{"formula": "Si-I", "case": "Pt_{Si} defect, charge -1, spin 1/2, about C1 symmetry, nucleus: Si with 4 Si at 2.34 to 2.36 Å, 3.86 Å from the atom with the most spin", "xc": "DD-PBE0 on HSE06 geometries", "remark": "not the lowest state that a search found; the ground state is unsure; the isotropic part lacks core polarization", "²⁹Si a_iso [MHz]": -32.2, "axial spin-dipolar term b of the ²⁹Si A-tensor (A∥ = a_iso + 2b) [MHz]": -3.69}